Calculated properties

| Formula | Case | Functional | Remark | Result |
|---|---|---|---|---|
| fluorinated C-type (bixbyite) In2O3(111) with 3.4 μ-F per nm² | etch step *InF + HF(g) → *InF-F + H (on 1 O) (HF splitting its H-F bond), at a site with one In that starts bonded to O at 2.15, O at 2.16, O at 2.20, O at 2.25, O at 2.27 and F at 2.28 Å, 1.78 nm² cell | HSE06-D3(BJ)//r2SCAN+rVV10 | not checked against measurements | reactant adsorption energy (negative if bound) -1.09 eV; energy of the product state with respect to the non-interacting reactants -1.09 eV |
| Si(110) with every top Si atom bearing a single F | etch step (*Si)SiF3 + Cl(g) → *Si• + SiClF3(g) (Cl• breaking the last Si-Si back bond; once the site has reacted with 2 F2), simulation cell with a 1.25 nm² cross-section parallel to the surface | RPBE//r2SCAN+rVV10 | not checked against measurements; without the halogen atom's spin-orbit coupling | adsorption energy before reaction (negative if bound) -0.02 eV; ΔEr from isolated reactants to desorbed products -4.63 eV; reaction energy from the separated reactants to the adsorbed products, before desorption -4.10 eV |
| (-111) surface of monoclinic HfO2, hydroxylated with 2.3 terminal and 2.3 bridging OH per nm² | reaction O-H* + SiH3Cl → O-SiH3* + HCl (first ligand exchange), calculated in a cell of 1.31 square nanometers | r2SCAN+rVV10 | not checked against measurements | reactant adsorption energy (negative if bound) -1.47 eV; reaction energy ΔE at the best site sampled, with reactants and products at infinite separation -0.44 eV |
| SiO2(101) (α-cristobalite, 4.9 single silanols/nm²) | reaction O-B(OEt)2* + H2O → O-B(OH)(OEt)* + EtOH (co-reactant's ligand exchange; following O-H* + B(OEt)3 → O-B(OEt)2* + EtOH; the grafted B is bonded to one O of the surface), calculated in a cell of 1.63 square nanometers | HSE06-D3(BJ)//r2SCAN+rVV10 with a ωB97M-V cluster correction | not checked against measurements | reactant adsorption energy (negative if bound) -0.72 eV; ΔE from infinitely separated reactants to infinitely separated products 0.33 eV; reaction energy from isolated reactants to adsorbed products (before desorption) -0.54 eV; ΔE for desorption of the volatile product 0.86 eV |
| β-Si3N4(0001) functionalized with 6.0 NH2 and 6.0 NH per square nanometer | reaction N-H* + ZnMe2 → N-ZnMe* + CH4 (first ligand exchange), calculated in a cell of 1.50 square nanometers | RPBE//r2SCAN+rVV10 | not checked against measurements | reactant adsorption energy (negative if bound) 0.21 eV; ΔE from infinitely separated reactants to infinitely separated products -0.35 eV; reaction energy ΔE at the best site sampled, with reactants and products at infinite separation -0.19 eV; reaction energy from isolated reactants to adsorbed products (before desorption) -0.26 eV; ΔE for desorption of the volatile product -0.09 eV |
| otherwise Cl-covered Ge(001)-2×1 | reaction SiCl4(g) → SiCl3* + Cl* (dissociative adsorption) at the two atoms of one dimer (bare Ge and bare Ge), 2.56 nm² cell | r2SCAN+rVV10 | not checked against measurements | adsorption energy before reaction (negative if bound) -0.62 eV; overall reaction energy, from the separated reactants to the product -1.33 eV |
| Cl-terminated Ge(001)-(2×1) | reaction GeH2(g) + Cl* → GeH2Cl* (insertion in a surface bond) at a surface Sn atom next to Ge, cell cross-section 2.56 nm² parallel to the surface | ωB97M-V//r2SCAN+rVV10 with a CCSD(T) cluster correction | not checked against measurements | adsorption energy before reaction (negative if bound) -1.23 eV; overall reaction energy, from the separated reactants to the product -2.22 eV |
| non-crystalline Ta2O5 with 4.7 surface OH per nm² | reaction O-Zr(C5H5)(NMe2)2* + H2O → O-Zr(C5H5)(NMe2)(OH)* + HNMe2 (co-reactant's ligand exchange; following O-H* + ZrCp(NMe2)3 → O-Zr(C5H5)(NMe2)2* + HNMe2; the grafted Zr is bonded to one O of the surface; one surface proton has also moved), cell cross-section 1.27 nm² parallel to the surface | r2SCAN+rVV10 | not checked against measurements; one patch of a glass that a learned potential made; the starting surface has a lower form | adsorption energy before reaction (negative if bound) -1.04 eV; overall reaction energy at the best site found, separated reactants to separated products -0.53 eV |